Computed values

Within DFT-HSE06, MnLi5N4 (space group P-42m) is found to have a computed direct band gap of 1.15 eV.
LuPbKF6 (space group P31c) was studied in DFT-PBE, where its magnetic moment equals 0.00 μ_B/atom.
Within DFT-r2SCAN, YPaPt2 (space group Pmn21) is found to have a crystallographic density D_x of 13.22 g/cm³, an energy above the convex hull of competing phases of 45 meV per atom, a cohesive energy (E_coh) of 6.63 eV per atom and a total density of states (TDOS) at E_F of 1.12 per eV per atom.
Within DFT-r2SCAN, FeCo2Ge6 (space group P-3m1) is found to have a computed electronic band gap of 0.00 eV.